First-principles data

r²SCAN gives a neutral titanium antisite on the copper site (9-fold site) in Cu<sub>4</sub>TiMg [P4/mmm] (calculated in a cell of 24 atoms) (remark: doubtful) a M<sub>tot</sub> per cell of 4.521 Bohr magnetons.

GGA-PBEsol predicts that substitutional nickel on the bismuth site in zircon-type bismuth orthovanadate (1/8 substitution) has a M<sub>tot</sub> per cell of 3 Bohr magnetons and a maximum local spin moment of 1.779 Bohr magnetons.

r²SCAN+rVV10 gives substitutional tungsten on the arsenic site (6-fold site) in monoclinic arsenic(III) telluride (1/12 substitution) a M<sub>tot</sub> per cell of 3 Bohr magnetons and a maximum local spin moment of 1.899 Bohr magnetons.

r²SCAN predicts that a neutral Al vacancy (site 2 of 6) in YInAl6N8 [Pm] (32-atom cell) has a M<sub>tot</sub> per cell of 3 Bohr magnetons and a maximum local spin moment of 0.621 Bohr magnetons.

PBEsol+U gives substitutional copper on the cadmium site in ilmenite cadmium metastannate (1/8 substitution) a M<sub>tot</sub> per cell of 1 Bohr magnetons and a maximum local spin moment of 0.578 Bohr magnetons.

r²SCAN predicts that substitutional nitrogen on the oxygen site in Be<sub>2</sub>BO<sub>3</sub>F [R-3c] (1/18 substitution) has a M<sub>tot</sub> per cell of 1 Bohr magnetons and a maximum local spin moment of 0.494 Bohr magnetons.

optB88-vdW predicts that substitutional gallium on the nickel site in nickel(II) diselenite [C2/c] (1/4 substitution) (remark: doubtful: the moment doesn't fit the electron count, so bands are partly filled on this k-mesh) has a M<sub>tot</sub> per cell of 1.374 Bohr magnetons and a maximum local spin moment of 1.472 Bohr magnetons.

mBJ gives Rh substituting for Ge in MgGeP2 [I-42d] (1 in 8) a M<sub>tot</sub> per cell of 1 Bohr magnetons and a maximum local spin moment of 0.342 Bohr magnetons.

r²SCAN gives Zn<sub>2</sub>Cd<sub>6</sub>S<sub>2</sub>AsSe<sub>5</sub> [Pm] (near configuration) (remark: doubtful) a M<sub>tot</sub> per cell of 0.222 Bohr magnetons, a maximum local spin moment of 0.059 Bohr magnetons and an E(pair) − E(isolated defects) of -0.289 eV.

HSE gives the neutral copper interstitial in MnAg<sub>2</sub>GeS<sub>4</sub> [I-4] (calculated in a cell of 32 atoms) (remark: doubtful) a M<sub>tot</sub> per cell of 0.000 Bohr magnetons and a maximum local spin moment of 4.417 Bohr magnetons.

HSE gives a neutral oxygen monovacancy (next to 2 Hf and 1 V) in VTiHf<sub>2</sub>O<sub>8</sub> [Pmmm] (calculated in a cell of 36 atoms) a M<sub>tot</sub> per cell of 5 Bohr magnetons and a maximum local spin moment of 1.551 Bohr magnetons.

GGA-PBEsol predicts that a neutral indium monovacancy (site 4 of 6) in AlIn<sub>6</sub>P<sub>6</sub>As [R3m] (calculated in a cell of 42 atoms) (remark: doubtful: it relaxed to a cell whose proportions differ from the given one's by over 8%) has a M<sub>tot</sub> per cell of 0.954 Bohr magnetons and a maximum local spin moment of 0.255 Bohr magnetons.

r²SCAN predicts that a neutral barium monovacancy in barium zinc oxysulfide [Pca2<sub>1</sub>] (calculated in a cell of 32 atoms) has a M<sub>tot</sub> per cell of 2 Bohr magnetons and a maximum local spin moment of 0.427 Bohr magnetons.

LDA predicts that substitutional iridium on the palladium site in PdBa<sub>4</sub>P<sub>2</sub> [I-42d] (1/4 substitution) (remark: doubtful) has a M<sub>tot</sub> per cell of 0.000 Bohr magnetons and a maximum local spin moment of 0.000 Bohr magnetons.

r²SCAN+D3(BJ) predicts that substitutional ruthenium on the zinc site in kesterite-type copper zinc tin sulphide (1/5 substitution) has a M<sub>tot</sub> per cell of 2 Bohr magnetons and a maximum local spin moment of 1.166 Bohr magnetons.

LDA gives N substituting for Se (site 2 of 2) in Mo4SSe2Te5 [Cm] (1 in 4) (remark: doubtful) a M<sub>tot</sub> per cell of 0.000 Bohr magnetons and a maximum local spin moment of 0.000 Bohr magnetons.

r²SCAN gives substitutional carbon on the oxygen site (6-fold site) in Nb<sub>2</sub>SrBa<sub>3</sub>O<sub>9</sub> [P-3m1] (1/18 substitution) a M<sub>tot</sub> per cell of 2 Bohr magnetons.

r²SCAN+rVV10 predicts that substitutional iron on the tin site in calcium metastannate [R-3] (1/8 substitution) has a M<sub>tot</sub> per cell of 4 Bohr magnetons and a maximum local spin moment of 3.439 Bohr magnetons.

N12 gives substitutional copper on the palladium site (site 2 of 2) in Pd<sub>3</sub>CaBa<sub>2</sub>O<sub>6</sub> [Fmmm] (1/6 substitution) a M<sub>tot</sub> per cell of 1 Bohr magnetons and a maximum local spin moment of 0.450 Bohr magnetons.

r²SCAN predicts that a neutral H interstitial in TlMnSbI6 [P312] (27-atom cell) has a M<sub>tot</sub> per cell of 14 Bohr magnetons and a maximum local spin moment of 4.626 Bohr magnetons.

GGA-PBEsol predicts that a neutral gallium monovacancy (site 7 of 8) in a sheet of Ga<sub>4</sub>Te<sub>2</sub>SeS (calculated in a cell of 32 atoms) (remark: doubtful) has a M<sub>tot</sub> per cell of 0.331 Bohr magnetons and a maximum local spin moment of 0.049 Bohr magnetons.

GGA-PBEsol predicts that substitutional zinc on the aluminum site in Al<sub>4</sub>Ni<sub>3</sub>Co [Cmmm] (6.25% Zn doping) (remark: doubtful) has a M<sub>tot</sub> per cell of 1.197 Bohr magnetons.

HSE predicts that Bi substituting for Ca in Ca2Ta2O7 [Fd-3m] (1 in 8) (remark: doubtful) has a M<sub>tot</sub> per cell of 0.500 Bohr magnetons and a maximum local spin moment of 0.078 Bohr magnetons.

GGA-PBEsol predicts that I substituting for Te in Al2Se2Te [I41md] (1 in 8) has a M<sub>tot</sub> per cell of 1 Bohr magnetons and a maximum local spin moment of 0.083 Bohr magnetons.